Simulation summary

r2SCAN on r2SCAN+rVV10 geometries run on clean (110) surface of tantalum, surface Ta atom (bonded to 10 Ta, and to Ta of the adsorbate; 0.3 Å below the adsorbate-free surface's top heavy atom) beside the adsorbed product of the step TaCl5 → TaCl4* + Cl*, coverage = 0.81/nm2 (remark: the product may have lower forms) finished: Bader charge of Ta (ground state) = -0.17 e, Bader charge of Ta (with the core hole, counting its charge) = -0.94 e
r2SCAN meta-GGA run on HZO (HfZrO4) (Pc, No. 7), complex formed by substitutional Ta on the Hf site and substitutional Al on the Hf site, polar orthorhombic phase, Hf and Zr in alternate (001) planes, charge 0, atom: Ta with 7 O at 1.93 to 2.25 Å, part of the defect finished: Bader charge of Ta (ground state) = 2.94 e
r2SCAN on r2SCAN+rVV10 geometries run on clean c-TaN(100) with a distorted structure, surface Ta atom (bonded to 5 N, and to N of the adsorbate; 0.5 Å below the adsorbate-free surface's top heavy atom; one of 3 alike) beside intact adsorbed Hf(NMe2)4, coverage = 0.65/nm2 (remark: the thin slab distorts; the surface is metastable, as it has a lower form) finished: Bader charge of Ta (ground state) = 1.87 e, Bader charge of Ta (with the core hole, counting its charge) = 1.35 e, range of the initial-state Ta 4f7/2 shifts over the like atoms (highest less lowest) = 0.24 eV